According to EV93, monoclinic LiLu2NbO6 (P21/c) (biaxial ε_∥ = -1.6%, (010) plane) has a calculated E_gap of 3.80 eV.